Simulation summary

The (001) surface of Cu6Zn5Ge [P2/m] (12.7 Å film) was studied in DFT-r2SCAN, where its average distance from each atom to its closest neighbor equals 2.561 angstrom, its film thickness (nucleus to nucleus) equals 11.18 angstrom and its closest atom–atom distance equals 2.532 angstrom.
Te substituting for I in FrIBrCl [R3m] (1 in 8) was studied in DFT-r2SCAN, where its net magnetic moment of the simulation cell (spin only) equals 1 μB and its maximum site-projected spin moment equals 0.402 μB.
triclinic Ga14PbAl10N25 [P1] was studied in PBEsol+D3, where its maximum site-projected spin moment equals 0.189 μB.
monoclinic La2Lu2Co2Sn5 [Cm] was studied in DFT-r2SCAN, where its calculated density equals 8.353 g cm⁻³, its average distance from each atom to its closest neighbor equals 2.763 angstrom, its unit-cell parameter a equals 13.90 angstrom, its unit-cell parameter b equals 4.476 angstrom, its cell length c equals 10.78 angstrom and its β angle of the conventional unit cell equals 127.4 deg.
Within DFT-PBEsol, the trigonal KCrOsO6 (11-20) surface [P312] (thickness t = 5.1 Å) (remark: not the ground state) is found to have a net magnetic moment μ of 0.11 μB/atom.
Within r²SCAN+SOC, a neutral Ta-site vacancy (V_{Ta}) (next to 8 W) in orthorhombic ordered TaW0.75Mo0.25 [Pmmm] (32 atoms per supercell, pure elements as reference) (remark: doubtful: it includes the strain energy of another functional's geometry) is found to have a formation enthalpy of 5.07 eV.
Within B3LYP, tetragonal Cs3FeBr5 [I4/mcm] is found to have a theoretical largest energy gap near the Fermi level of 3.377 eV, a theoretical ε(lowest unoccupied) − ε(highest occupied) of 3.377 eV and a maximum site-projected spin moment of 3.542 μB.
rhombohedral ordered In0.875Ga0.125Se [R3m] was studied in r²SCAN+rVV10, where its hole eff. mass (directional harmonic avg.) equals 0.219 m_0.
Within evGW0@PBEsol, TiSn3O8 [Immm] is found to have a theoretical band gap Eg of 4.08 eV.
Within DFT-HSE06, an atomically thin sheet of monoclinic ordered W0.5Mo0.5S0.5Se1.5 [P21/m] (2-layer slab) is found to have an electron affinity (EA) of 3.55 eV.
Within r²SCAN+D3(BJ)-ATM, neutral antisite Hg on the Cd sublattice (Hg_{Cd}) in orthorhombic ordered Cd0.5Hg0.5S0.5Se0.5 [Pmn21] (32 atoms per supercell, pure elements as reference) (remark: doubtful: it includes the strain energy of another functional's geometry) is found to have a formation enthalpy of 1.05 eV.
the orthorhombic cesium tin fluoride (010) surface [Pnma] (thickness t = 6.8 Å) was studied in DFT-r2SCAN, where its electron affinity (EA) equals 1.61 eV.
Within DFT-PBEsol, the cubic VIr3 (311) surface [Pm-3m] (thickness t = 4.6 Å) (remark: doubtful: this method may have relaxed the cell to another structure than the given one) is found to have an E_vac − EF of 4.98 eV.
Within r²SCAN+rVV10, a neutral Bi-on-Ag antisite in AgCuIn2Bi2 [F222] (36-atom cell, from the pure elements) is found to have a formation enthalpy of 1.00 eV.
Within r²SCAN+rVV10, the α-calcium fluoride (311) surface (thickness t = 11.5 Å) is found to have an electron affinity (EA) of 1.16 eV.
A neutral Nb interstitial (Nb_{i}) in cubic Ti3NbN [Pm-3m] (35-atom host supercell) was studied in DFT-r2SCAN, where its largest host-atom relaxation distance equals 1.082 angstrom.